First-principles data

1. CH3 adlayer on the Co/Si-terminated CoSi2(110) surface, supercell area of 1.21 nm²: optB88-vdW//rev-vdW-DF2 (remark: not checked against measurements) mean energy of adsorption per adsorbed species at 11.5 nm⁻² (more negative = stronger binding, zero = unbound) -1.63 eV
2. perovskite-phase SrHfO3 with 2 yttrium substituted for hafnium and 1 oxygen vacancy for every 8 formula units, lowest-energy ordering sampled, stress-free Pm structure: r²SCAN+rVV10 (remark: not checked against measurements) Hf-site ECoN 6, maximum displacement d_max of Hf from its ideal site 0.04 angstrom, mean bond distance around Y 2.161 angstrom, smallest nearest-neighbor distance around Y 2.058 angstrom, Y-site ECoN 4.9, maximum displacement d_max of Y from its ideal site 0.11 angstrom
3. bare Ru(0001) slab, C atom (in C12H13Ru; bonded to 2 C and Ru, and to Ru of the surface) of reacted (benzene)(1,3-cyclohexadiene)ruthenium (split into C12H13Ru (on Ru) and H (on Ru)), areal coverage of 0.99 per square nanometer: r²SCAN ΔSCF on r²SCAN+rVV10 geometries (remark: its lab check passed, but had no case like this; other products may be lower) binding energy Eb of the carbon 1s level with respect to the Fermi energy after calibration to one experimental line 284.03 eV
4. sinoite (Si2N2O), Fe substitutional on Si (Fe_Si), minimum-energy configuration at every charge state: r²SCAN (remark: not checked against measurements) trace of the relaxation volume tensor for q = -2, EF at the VBM 16.2 Å3, relaxation volume in charge state -2 with the Fermi level at the conduction band minimum -5.1 Å3
5. substitutional Si at a site 2.2 Å below the Ir(111) surface: rev-vdW-DF2 Si height above the topmost atoms of the clean surface -2.11 angstrom, off-center displacement of Si 0.07 angstrom, r(Si–nearest Ir) 2.59 angstrom, net Bader charge of Si 1.10 e, maximal displacement magnitude among host atoms 0.05 angstrom
6. orthorhombic HfWSi [Pnma], relaxed using the r2SCAN functional, b the shortest axis and c the longest: r²SCAN + Boltzmann transport with a constant mean free path (remark: not checked against measurements) three-axis-averaged transverse orbital Δρ/ρ(0) at Bℓ = 100 T nm (ℓ the mean free path) 3.2 %, three-axis-averaged transverse orbital Δρ/ρ(0) at Bℓ = 1000 T nm (ℓ the mean free path) 80 %, longitudinal orbital magnetoresistance Δρ/ρ at Bℓ = 100 T nm, averaged over three axes 1.4 %, longitudinal orbital magnetoresistance Δρ/ρ at Bℓ = 1000 T nm, averaged over three axes 28 %
7. gaseous AsEt3, name: triethylarsine: ωB97M-V without VV10//ωB97X-D3(BJ) (remark: not checked against measurements) mean static electronic polarisability 16.5 Å3
8. wurtzite ZnO [P63mc], Nb on Zn's site, charge +3, no free-carrier scattering, 1e20 defects/cm³: r²SCAN + T-matrix and Boltzmann transport (remark: this method missed its lab check on dopants that give free carriers; the change in the bonds probably reaches beyond the atoms calculated) average phonon-defect relaxation rate 1/τ at 1.5 THz, mass mismatch only 0.21 ns⁻¹, average phonon-defect relaxation rate 1/τ at 2 THz, mass mismatch only 0.93 ns⁻¹, average phonon-defect relaxation rate 1/τ at 3 THz, mass mismatch only 9.5 ns⁻¹, average phonon-defect relaxation rate 1/τ at 4 THz, mass mismatch only 8.0 ns⁻¹